Ir9 La2 Y1 [R-3m, rhombohedral] was studied in r2SCAN, where its average Bader volume of La equals 18.9 Å³, its average Bader volume of Y equals 14.5 Å³ and its average Bader volume of Ir equals 18.5 Å³.
CaPdAl2 [Pnma] was studied in r2SCAN, where its average Bader volume of Ca equals 14.1 Å³, its average Bader volume of Pd equals 33.2 Å³ and its average Bader volume of Al equals 15.9 Å³.
La3 Pd1 Ru2 [P4/mmm, tetragonal] was studied in r2SCAN, where its average Bader volume of La equals 21.0 Å³, its average Bader volume of Ru equals 24.8 Å³ and its average Bader volume of Pd equals 25.6 Å³.
Within r2SCAN+U, cubic Rb2MnF6 is found to have an average Bader volume of Rb of 24.9 Å³, an average Bader volume of Mn of 6.1 Å³ and an average Bader volume of F of 15.4 Å³.
Within r2SCAN, Bi5 Nb2 O12 [C2/m, monoclinic] is found to have an average Bader volume of Bi of 18.3 Å³, an average Bader volume of Nb of 9.6 Å³ and an average Bader volume of O of 14.5 Å³.
Hf2ZrPt [P4/mmm] was studied in r2SCAN, where its average Bader volume of Hf equals 18.4 Å³, its average Bader volume of Zr equals 19.4 Å³ and its average Bader volume of Pt equals 24.5 Å³.
Within r2SCAN, Ag1 Rh2 Sr4 [Cm, monoclinic] is found to have an average Bader volume of Sr of 25.3 Å³, an average Bader volume of Rh of 39.7 Å³ and an average Bader volume of Ag of 42.5 Å³.
Within r2SCAN+rVV10, Br8 K6 Pb1 [R-3, rhombohedral] is found to have an average Bader volume of K of 21.7 Å³, an average Bader volume of Pb of 24.6 Å³ and an average Bader volume of Br of 42.5 Å³.
Y4As3 [R-3m] was studied in r2SCAN+rVV10, where its average Bader volume of Y equals 21.1 Å³ and its average Bader volume of As equals 33.8 Å³.
Ba3Pt2Cu [Pnma] was studied in r2SCAN, where its average Bader volume of Ba equals 29.6 Å³, its average Bader volume of Pt equals 36.7 Å³ and its average Bader volume of Cu equals 19.4 Å³.
Pt2 Rh3 V3 [Immm, orthorhombic] was studied in r2SCAN, where its average Bader volume of V equals 9.7 Å³, its average Bader volume of Rh equals 16.2 Å³ and its average Bader volume of Pt equals 16.7 Å³.
Au3 Ga2 Pd4 [C2/m, monoclinic] was studied in r2SCAN, where its average Bader volume of Pd equals 16.0 Å³, its average Bader volume of Au equals 18.1 Å³ and its average Bader volume of Ga equals 12.1 Å³.